Simulation summary

Q: What does DFT (r2SCAN) give for TaRh2Au [No. 123]?
A: The C11 is 381 GPa, the C12 is 171 GPa, the C13 is 211 GPa, the C33 is 378 GPa, the C44 is 158 GPa and the C66 is 135 GPa.

Task: estimate the r²SCAN+rVV10 result for Fr2RbTlBr6 [No. 225].
Answer: Br NQR frequency ν_NQR (highest line) 96.6 MHz

Q: What does DFT (r2SCAN) give for Ti2Ru3Ga [No. 164]?
A: The density of states at the Fermi level is 0.53 per eV per atom.

Task: estimate the DFT (r2SCAN) result for MnRh [No. 221].
Answer: mean Bader effective charge QB of Mn 0.82 e and mean Bader effective charge QB of Rh -0.82 e

Q: What does DFT (r2SCAN) give for wurtzite-stannite Ag2ZnGeS4?
A: The germanium 4p occupation number per atom is 2.2, the sulfur 3p occupation number per atom is 4.9 and the band center ε_3p − E_VBM of occupied S states is -3.27 eV.

Task: estimate the DFT (r2SCAN) result for Y3CuIn5 [P-62m].
Answer: electric field gradient (EFG) Vzz at yttrium nuclei -3.35 ×10²¹ V/m², asymmetry parameter of the electric field gradient at Y 0.30, electric field gradient (EFG) Vzz at copper nuclei -0.57 ×10²¹ V/m², asymmetry parameter of the electric field gradient at Cu 0.00, absolute value of the nuclear quadrupole coupling constant of copper 3.05 MHz and Cu NQR frequency ν_NQR (highest line) 1.52 MHz

Task: estimate the DFT (r2SCAN) result for Y2ScRhAl3Ge2 [No. 38].
Answer: product of resistivity and electron mean free path along the least favourable axis 37.3 ×10⁻¹⁶ Ω m²

Q: What does DFT (r2SCAN) give for Ca3ScNi8 [No. 160]?
A: The average atomic basin volume of calcium from Bader analysis is 12.2 Å3, the average atomic basin volume of scandium from Bader analysis is 11.4 Å3 and the average atomic basin volume of nickel from Bader analysis is 15.9 Å3.

Task: estimate the r²SCAN+rVV10 result for Y8Sb3Te4S [No. 166].
Answer: electric field gradient (EFG) Vzz at antimony nuclei -1.94 ×10²¹ V/m², asymmetry parameter of the electric field gradient at Sb 0.46, absolute value of the nuclear quadrupole coupling constant of antimony 25.5 MHz, Sb NQR frequency ν_NQR (highest line) 7.36 MHz, electric field gradient (EFG) Vzz at sulfur nuclei 0.71 ×10²¹ V/m² and asymmetry parameter of the electric field gradient at S 0.00

Task: estimate the DFT (r2SCAN) result for PdAuAl [No. 189].
Answer: σ_abs/V for a small spherical nanoparticle in water at λ = 400–700 nm 15 μm²/μm³ and σ_abs/V for a small spherical nanoparticle in water at λ = 700–1350 nm 5.0 μm²/μm³

Q: What does r²SCAN+rVV10 give for C4H12BrP [No. 186]?
A: The average electron effective mass is 0.56 m_e.

Task: estimate the DFT (r2SCAN) result for Sc2As [P-62m].
Answer: ε1 at 633 nm -1.1 and dielectric loss factor ε″ at 633 nm wavelength 15

Q: What does r²SCAN+U give for SrCr2(P2O7)2 [P-1]?
A: The chromium 3d occupation number per atom is 4.0, the band center ε_3d − E_VBM of occupied Cr states is -2.41 eV, the phosphorus 3p occupation number per atom is 1.1, the band center ε_3p − E_VBM of occupied P states is -6.27 eV, the oxygen 2p occupation number per atom is 5.0 and the band center ε_2p − E_VBM of occupied O states is -3.89 eV.

Task: estimate the r²SCAN+rVV10 result for C10H8ClN3O2 [P-1].
Answer: electron effective mass along a direction 2° from [001] 7.1 m_e and effective mass of electrons at an angle of 12° to the normal of the (100) plane 32 m_e

Q: What does DFT (r2SCAN) give for Ba11(CN2)2N6 [No. 136]?
A: The mean Bader effective charge QB of Ba is 1.31 e, the mean Bader effective charge QB of C is 1.58 e and the mean Bader effective charge QB of N is -1.76 e.

Task: estimate the DFT (r2SCAN) result for Co2HfIn [No. 225].
Answer: interband imaginary permittivity ε″ at 3 eV 14 and interband imaginary permittivity ε″ at 5 eV 10

Task: estimate the DFT (r2SCAN) result for Pd2AgAu [No. 123].
Answer: minimum palladium–silver bond distance d_min 2.83 Å and minimum palladium–gold bond distance d_min 2.83 Å

Task: estimate the DFT (r2SCAN) result for Ba3YTc2O9 [No. 194].
Answer: electric field gradient (EFG) Vzz at yttrium nuclei 0.36 ×10²¹ V/m², asymmetry parameter of the electric field gradient at Y 0.00, electric field gradient (EFG) Vzz at technetium nuclei -2.58 ×10²¹ V/m², asymmetry parameter of the electric field gradient at Tc 0.00, absolute value of the nuclear quadrupole coupling constant of technetium 8.05 MHz and Tc NQR frequency ν_NQR (highest line) 1.34 MHz

Q: What does r²SCAN+U give for K2Cu(CO3)2 [Fdd2]?
A: The formation enthalpy is -1.70 eV per atom.

Task: estimate the r²SCAN+rVV10 result for Sr6PS4 [No. 63].
Answer: minimum strontium–sulfur bond distance d_min 2.95 Å and minimum strontium–phosphorus bond distance d_min 3.08 Å

Q: What does r²SCAN with spin–orbit coupling give for CrRhAl5 [No. 123]?
A: The magnetocrystalline anisotropy energy per unit volume is -0.068 MJ/m³, the anisotropy energy E_ani is -0.046 meV per magnetic atom and the spin magnetization μ₀M is 0.34 T.

Q: What does DFT (r2SCAN) give for CrH2 [No. 139] (remark: metallic, and in good metals electrons carry most of the heat)?
A: The bulk/shear modulus ratio is 1.60, the compressional wave velocity is 6.42 km s⁻¹, the transverse speed of sound is 3.75 km s⁻¹, the average sound speed v_avg is 4.16 km s⁻¹, the T_Debye is 656 K and the minimum lattice contribution to the thermal conductivity is 2.2 W/(m·K).

Task: estimate the r²SCAN+rVV10 result for KPbLaBr6 [P-31c].
Answer: DOS effective mass md* of the conduction band 35 m_e, Nc at room temperature 5.2e+21 cm⁻³, E_CB2 − E_CB1 0.00 eV, effective mass of a hole (m*h) 9.1 m_e, hole DOS effective mass 13 m_e and effective density of states in the valence band at room temperature 1.1e+21 cm⁻³

Task: estimate the DFT (r2SCAN) result for CoPtCu [No. 129].
Answer: cobalt 3d occupation number per atom 7.7, Co 3d-band center vs. EF (occupied states) -2.86 eV, platinum 5d occupation number per atom 9.1, Pt 5d-band center vs. EF (occupied states) -3.63 eV, copper 3d occupation number per atom 9.8 and Cu 3d-band center vs. EF (occupied states) -2.68 eV

Task: estimate the DFT (r2SCAN) result for FeAu2CrS4 [No. 164].
Answer: minimum gold–sulfur bond distance d_min 2.30 Å, minimum iron–sulfur bond distance d_min 2.31 Å and minimum chromium–sulfur bond distance d_min 2.37 Å

Q: What does DFT (r2SCAN) give for Ag12ZnAl6 [No. 148] (remark: metallic, and in good metals electrons carry most of the heat)?
A: The bulk/shear modulus ratio is 3.30, the compressional wave velocity is 4.31 km s⁻¹, the transverse speed of sound is 2.00 km s⁻¹, the average sound speed v_avg is 2.25 km s⁻¹, the T_Debye is 264 K and the minimum lattice contribution to the thermal conductivity is 0.72 W/(m·K).

Task: estimate the DFT (r2SCAN) result for V5Cu [No. 65].
Answer: magnetic moment per atom 0.00 μB/atom

Task: estimate the DFT (r2SCAN) result for ScNi9In2 [No. 166].
Answer: mean Bader effective charge QB of Sc 1.67 e, mean Bader effective charge QB of Ni -0.31 e and mean Bader effective charge QB of In 0.55 e

Q: What does r²SCAN+rVV10 give for Cs2KBr3 [No. 164]?
A: The cesium 5p occupation number per atom is 6.0, the band center ε_5p − E_VBM of occupied Cs states is -6.32 eV, the potassium 3p occupation number per atom is 6.0, the band center ε_3p − E_VBM of occupied K states is -11.47 eV, the bromine 4p occupation number per atom is 5.8 and the band center ε_4p − E_VBM of occupied Br states is -0.37 eV.

Q: What does r²SCAN shifted to the HSE06 gap give for CuRhSnS4 [No. 74]?
A: The refractive index at 589 nm for light polarized along a is 4.16, the refractive index for 589 nm light polarised parallel to the b-axis is 4.20 and the nc(589 nm) is 4.01.

Task: estimate the DFT (r2SCAN) result for CaRu6P4 [No. 187].
Answer: electric field gradient (EFG) Vzz at calcium nuclei -1.14 ×10²¹ V/m², asymmetry parameter of the electric field gradient at Ca 0.00, absolute value of the nuclear quadrupole coupling constant of calcium 1.13 MHz and Ca NQR frequency ν_NQR (highest line) 0.241 MHz

Q: What does r²SCAN+rVV10 give for Sc6BiSb5 [No. 12]?
A: The interband imaginary permittivity ε″ at 0.5 eV is 4.8, the interband imaginary permittivity ε″ at 0.75 eV is 4.6, the interband imaginary permittivity ε″ at 1 eV is 14, the interband imaginary permittivity ε″ at 1.25 eV is 17, the interband imaginary permittivity ε″ at 1.5 eV is 17 and the interband imaginary permittivity ε″ at 2 eV is 16.